Simulation summary

According to harmonic transition-state theory on r2SCAN+rVV10//rev-vdW-DF2, SiH₃N(CH₃)₂* splitting into N(CH₃)₂* and SiH₃* on the (112) facet of tetragonal MoSi₂, Si-terminated, with 2.4 (CH₃)₃CN per nm² preadsorbed (cell cross-section 1.65 nm^2) (remark: the same calculation in rev-vdW-DF2 missed its lab check on clean surfaces' barriers; DFT didn't follow the whole path; may be too fast, as any rise to the separated fragments isn't counted) has a log10 of the forward rate constant in s⁻¹ at 200 °C of -2.0, a log10 of the forward rate constant in s⁻¹ at 300 °C of 0.0, a log10 of the forward rate constant in s⁻¹ at 400 °C of 1.5 and a base-10 logarithm of the reaction probability per incident gas molecule at 300 °C, if not blocked by the layer of -13.0.

According to harmonic transition-state theory on rev-vdW-DF2, the elementary step HCOOH(ad) → COOH(ad) + H(ad) on acac-modified Mo(321) (ligand density 1.8 nm⁻²) (1.67 nm² cell, acac: acetylacetonate) (remark: this method missed its lab check on clean surfaces' barriers; the layer has a lower arrangement that the search missed) has a log10 of the forward rate constant in s⁻¹ at 200 °C of 11.5, a log10 of the forward rate constant in s⁻¹ at 300 °C of 11.7, a log10 of the forward rate constant in s⁻¹ at 400 °C of 11.9 and a log₁₀(k_−1/s⁻¹), reverse step, per site with θ = 1 for each reacting adsorbate, T = 300 °C of 3.4.

According to harmonic transition-state theory on RPBE//rev-vdW-DF2, the SiCl₃N(C(CH₃)(NCH₃))(CH₃)* → SiCl₂N(C(CH₃)(NCH₃))(CH₃)* + Cl* step on NiSi(010) (Ni/Si termination, axes b < a < c) (remark: a lower, chelated state may have been missed; may include a sideways shift of the top layer, which this method favours; the saddle is mainly another motion than the bond's breaking) has a log10 of the forward rate constant in s⁻¹ at 200 °C of 2.5, a log10 of the forward rate constant in s⁻¹ at 300 °C of 4.3 and a log10 of the forward rate constant in s⁻¹ at 400 °C of 5.5.

According to harmonic transition-state theory on rev-vdW-DF2, *CH₃CNCH₃ → *CH₃CNCH₂ + *H on the Co/Si-terminated CoSi₂(110) facet (remark: this method missed its lab check on barriers) has a log10 of the forward rate constant in s⁻¹ at 200 °C of 1.8, a log10 of the forward rate constant in s⁻¹ at 300 °C of 3.7, a log10 of the forward rate constant in s⁻¹ at 400 °C of 5.0 and a log₁₀(k_−1/s⁻¹), reverse step, per site with θ = 1 for each reacting adsorbate, T = 300 °C of 6.7.

At the harmonic transition-state theory on rev-vdW-DF2 level, the reaction Ru(cyclo[C(CHCH3)CHCHCHCH])(EtCp)* → Ru(EtCp)* + cyclo[C(CHCH3)CHCHCHCH]* on Ru(10-11) (remark: this method missed its lab check on barriers; an adsorbate's ring lies on the surface, and has nearly left its metal; close to its periodic image, so may depend on the cell's size; no saddle, and the path may rise further) shows a log10 of the forward rate constant in s⁻¹ at 200 °C of -0.3, a log10 of the forward rate constant in s⁻¹ at 300 °C of 2.2 and a log10 of the forward rate constant in s⁻¹ at 400 °C of 3.9.

At the harmonic transition-state theory on r2SCAN+rVV10//rev-vdW-DF2 level, loss of one H atom from adsorbed CH₂NH₂ to the surface, forming CHNH₂* and H*, on Al-terminated NiAl(100) (remark: the same calculation in rev-vdW-DF2 missed its lab check on barriers) shows a log10 of the forward rate constant in s⁻¹ at 200 °C of -2.5, a log10 of the forward rate constant in s⁻¹ at 300 °C of 0.4, a log10 of the forward rate constant in s⁻¹ at 400 °C of 2.4 and a log₁₀(k_−1/s⁻¹), reverse step, per site with θ = 1 for each reacting adsorbate, T = 300 °C of 1.7.

According to harmonic transition-state theory on RPBE//rev-vdW-DF2, the reaction HfCp2(NH)* → HfCp2* + NH* on Hf/N-terminated HfN(100) (remark: an adsorbate's ring lies on the surface, and has nearly left its metal; the barrier may be far too high, as the path may not begin at the reactant's lowest pose) has a log10 of the forward rate constant in s⁻¹ at 200 °C of -8.9, a log10 of the forward rate constant in s⁻¹ at 300 °C of -5.1 and a log10 of the forward rate constant in s⁻¹ at 400 °C of -2.5.

According to harmonic transition-state theory on rev-vdW-DF2, the reaction Rh(MeCp)* + H* → Rh* + MeCpH* on Rh(211) (MeCpH: 1-methylcyclopentadiene) (remark: this method missed its lab check on barriers; an adsorbate's ring lies on the surface, and has nearly left its metal; the saddle is only one stage's, and another may be higher; the barrier may be too low, as DFT didn't follow the whole path; DFT didn't follow the whole path) has a log10 of the forward rate constant in s⁻¹ at 200 °C, per site at unit coverages of -4.0, a log10 of the forward rate constant in s⁻¹ at 300 °C, per site at unit coverages of -1.2 and a log10 of the forward rate constant in s⁻¹ at 400 °C, per site at unit coverages of 0.8.

At the harmonic transition-state theory on r2SCAN+rVV10//rev-vdW-DF2 level, Al(N(CH₃)₂)2F → Al(N(CH₃)₂)F + N(CH₃)₂ (all species adsorbed, RuAl(110), Al/Ru termination) (remark: the same calculation in rev-vdW-DF2 missed its lab check on barriers; the slab's lower magnetic state isn't used) shows a log10 of the forward rate constant in s⁻¹ at 200 °C of 6.8, a log10 of the forward rate constant in s⁻¹ at 300 °C of 7.8, a log10 of the forward rate constant in s⁻¹ at 400 °C of 8.5, a log₁₀(k_−1/s⁻¹), reverse step, per site with θ = 1 for each reacting adsorbate, T = 300 °C of 10.6 and a log10 of the probability of reaction per surface impingement from the gas at 300 °C of 0.0.

According to harmonic transition-state theory on RPBE//rev-vdW-DF2, the decomposition of SiH₃N(CH₃)₂* to SiH₂N(CH₃)₂* + H* over silicon-terminated NbSi₂(10-12) with preadsorbed iodine (5.2 atoms/nm²) (cell cross-section 1.53 nm^2) (remark: an adsorbed state may be short-lived; the surface itself rearranges; the layer rearranges into a higher form than its reference, and a lower one may exist; no saddle, as the path falls straight to the products; may be too fast, as any rise to the separated fragments isn't counted; the reactant is unbound in this method, so this means little) has a log10 of the forward rate constant in s⁻¹ at 200 °C of 13.0, a log10 of the forward rate constant in s⁻¹ at 300 °C of 13.1 and a log10 of the forward rate constant in s⁻¹ at 400 °C of 13.1.

At the harmonic transition-state theory on r2SCAN+rVV10//rev-vdW-DF2 level, the reaction W(CH3)* → W* + CH3* on Si-terminated tetragonal WSi2(112) precovered with 14.5 Si per nm² (cell cross-section 1.24 nm^2) (remark: the same calculation in rev-vdW-DF2 missed its lab check on clean surfaces' barriers; the surface itself rearranges; the search may have missed a lower arrangement of the layer) shows a log10 of the forward rate constant in s⁻¹ at 200 °C of 4.5, a log10 of the forward rate constant in s⁻¹ at 300 °C of 5.8 and a log10 of the forward rate constant in s⁻¹ at 400 °C of 6.8.

At the harmonic transition-state theory on RPBE//rev-vdW-DF2 level, the reaction SiH2Cl2* → SiH2Cl* + Cl* on Ru/Si-terminated CsCl-type RuSi(110) precovered with 12.3 O per nm² (0.97 nm² cell) (remark: the surface itself rearranges; it may split as it lands; the layer has a lower arrangement that the search missed; the layer rearranges into a higher form than its reference, and a lower one may exist; the search may have missed a lower arrangement of the layer; may include a further rebuilding of the surface; only an estimate, as no saddle converged; the reactant is unbound in this method, so this means little) shows a log10 of the forward rate constant in s⁻¹ at 200 °C of -17.0, a log10 of the forward rate constant in s⁻¹ at 300 °C of -12.0 and a log10 of the forward rate constant in s⁻¹ at 400 °C of -8.4.

According to harmonic transition-state theory on RPBE//rev-vdW-DF2, the dissociation step *HCOOH → *HCO + *OH on the (111) facet of Pt has a log10 of the forward rate constant in s⁻¹ at 200 °C of 0.1, a log10 of the forward rate constant in s⁻¹ at 300 °C of 2.1, a log10 of the forward rate constant in s⁻¹ at 400 °C of 3.6, a log₁₀(k_−1/s⁻¹), reverse step, per site with θ = 1 for each reacting adsorbate, T = 300 °C of 8.5 and a log10 of the probability of reaction per surface impingement from the gas at 300 °C of -14.9.

According to harmonic transition-state theory on optB88-vdW//rev-vdW-DF2, the Langmuir–Hinshelwood step Si₃H₈* + F* → SiH₃SiH₂SiH₂* + HF* on F-precovered (14.8 F per nm²), Si-terminated Mo₃Si(110) (cell cross-section 1.35 nm^2) (remark: the same calculation in rev-vdW-DF2 missed its lab check on clean surfaces' barriers; the surface itself rearranges; the layer rearranges into a lower form than its reference; it may split as it lands; the layer has a lower arrangement that the search missed; the barrier may be too high, as the path starts above the reactants' lowest state; the layer rearranges into a higher form than its reference, and a lower one may exist; may include a further rebuilding of the surface) has a log10 of the forward rate constant in s⁻¹ at 200 °C, per site at unit coverages of -18.0, a log10 of the forward rate constant in s⁻¹ at 300 °C, per site at unit coverages of -13.1 and a log10 of the forward rate constant in s⁻¹ at 400 °C, per site at unit coverages of -9.6.

At the harmonic transition-state theory on r2SCAN+rVV10//rev-vdW-DF2 level, the splitting of adsorbed Ir(acac)(CO)₂ into Ir(CH₃C(O)CC(CH₃)O)(CO)₂* and H* on Ir(211) with a preadsorbed B density of 2.2 per nm² (1.82 nm² cell, acac: acetylacetonate) (remark: the same calculation in rev-vdW-DF2 missed its lab check on clean surfaces' barriers; may be too fast, as any rise to the separated fragments isn't counted) shows a log10 of the forward rate constant in s⁻¹ at 200 °C of 4.2, a log10 of the forward rate constant in s⁻¹ at 300 °C of 5.6, a log10 of the forward rate constant in s⁻¹ at 400 °C of 6.6 and a log10 of the probability of reaction per surface impingement from the gas at 300 °C of 0.0.

At the harmonic transition-state theory on r2SCAN+rVV10//rev-vdW-DF2 level, *SiI₃OCH(CH₃)₂ → *SiI₂OCH(CH₃)₂ + *I on the Si/Ti-terminated Ti₅Si₃(0001) facet (remark: the same calculation in rev-vdW-DF2 missed its lab check on barriers; run without spin, with rev-vdW-DF2's change with spin added; the program warned about an electronic state; an adsorbate has partly split; it probably has a faster way to split) shows a log10 of the forward rate constant in s⁻¹ at 200 °C of 11.4, a log10 of the forward rate constant in s⁻¹ at 300 °C of 11.6 and a log10 of the forward rate constant in s⁻¹ at 400 °C of 11.7.